compound  case  theory  remark  result
a-HfO2 slab with 6.7 surface OH per nm²  reaction O-H* + Hf(NO3)4 → O-Hf(NO3)3* + HNO3 at a full inhibitor layer of acetylacetone (enol) (bound by Hacac + OH* → C5H7O2* + H2O; 3.3 per nm²), simulation cell cross-section 1.19 nm²  HSE06-D3(BJ)//r2SCAN+rVV10  not checked against measurements; one patch of a glass that a learned potential made; the inhibitors move aside, over an unknown barrier  reaction energy with the products still adsorbed, referenced to the separated reactants 0.06 eV; overall energy change of reaction from isolated reactants to isolated products 0.74 eV
a-SiO2 slab with 4.1 surface OH per nm²  reaction O-[C3H9Si]* + Ta(NtBu)(NMe2)3 → O-Ta(NtBu)(NMe2)2* + [C3H9Si]NMe2 (Ta(NtBu)(NMe2)3 = (tert-butylimido)tris(dimethylamido)tantalum) at a full inhibitor layer of (dimethylamino)trimethylsilane (bound by SiMe3(NMe2) + H* → SiC3H9* + C2H7N; 2.8 per nm²), less one molecule per cell,, simulation cell cross-section 1.45 nm²  r2SCAN+rVV10  not checked against measurements; one patch of a glass that a learned potential made; the slab has a lower form  reaction energy with the products still adsorbed, referenced to the separated reactants 0.54 eV; overall energy change of reaction from isolated reactants to isolated products 0.16 eV
TiN(100) (clean surface)  reaction GaMe3 → GaMe2* + Me* (GaMe3 = trimethylgallium) at a full inhibitor layer of aniline (bound by aniline → C6H6N* + ½ H2; 4.5 per nm²), less one molecule per cell,, simulation cell cross-section 1.78 nm²  optB88-vdW//r2SCAN+rVV10  not checked against measurements  reaction energy with the products still adsorbed, referenced to the separated reactants -0.33 eV
H/Ru(0001) (θ = 1 ML, fcc hollows)  reaction Hf(NEtMe)4 → Hf(NEtMe)3* + NEtMe* (Hf(NEtMe)4 = tetrakis(ethylmethylamido)hafnium), simulation cell cross-section 1.01 nm²  RPBE//r2SCAN+rVV10  not checked against measurements  annealed-surface reaction energy, separated reactants to adsorbed products 2.77 eV